HSEsol run on Zr5CoSb3 (No. 193), iridium-on-cobalt substitution, 1 in 4 finished: density of states within about 0.4 eV of the Fermi energy = 0.526 states/eV per atom
HISS run on (100)-oriented ordered InP0.5As0.5 surface (No. 31), 4.2 Å film (remark: doubtful: it includes the strain energy of another functional's geometry) finished: surface energy = 0.54 J/m²